Computed values

Calculations on Ba5Sr2Ca5 (C2/m) with AM05 yield a density of electronic states g(E) within roughly 0.4 eV on either side of the Fermi level of 1.228 states/eV per atom.

Calculations on titanium-site bismuth (11-fold site) in Ti2Sn (P6_3/mmc) (1/24 substitution) with HISS yield a density of electronic states g(E) within roughly 0.4 eV on either side of the Fermi level of 0.445 states/eV per atom.

Calculations on Sc3Ir2Zn (P4/mmm) with DFT-PBEsol yield a density of electronic states g(E) within roughly 0.4 eV on either side of the Fermi level of 0.478 states/eV per atom.

With DFT-PBEsol, we obtain for tungsten-site manganese in WAs2 (C2/m) (1/12 substitution) a density of electronic states g(E) within roughly 0.4 eV on either side of the Fermi level of 0.408 states/eV per atom, a spin polarisation near the Fermi level of -2.99 %, a net spin magnetization integrated over the cell of 1.19 μB and a largest on-site spin moment of 1.576 μB.

With BEEF-vdW, we obtain for Y4Ir3Cu (P4/mmm) a density of electronic states g(E) within roughly 0.4 eV on either side of the Fermi level of 0.542 states/eV per atom.

With DFT (LDA), we obtain for Ag4Al3 (P1) a density of electronic states g(E) within roughly 0.4 eV on either side of the Fermi level of 0.306 states/eV per atom.

With DFT-r2SCAN, we obtain for Sb substituting for Nb in Na2NbF6 (P42/mnm) (1 in 4) a density of electronic states g(E) within roughly 0.4 eV on either side of the Fermi level of 0.667 states/eV per atom.

Calculations on nitrogen-site oxygen in Hf4CN (I4_1md) (1/6 substitution) with DFT-HSE06 yield a density of electronic states g(E) within roughly 0.4 eV on either side of the Fermi level of 0.347 states/eV per atom.